First-principles data

formula, space group, case, functional, cell parameter a [Å], c-axis length [Å], theoretical density [g/cc], ⟨dNN⟩ [Å], d_min(Se–first shell) [Å], first-shell Se bond distance (max.) [Å]
NbMoSe4, P-6m2, -3.6% biaxial strain in the (0001) plane, rev-vdW-DF2, 3.255, 13.10, 6.974, 2.551, 2.530, 2.573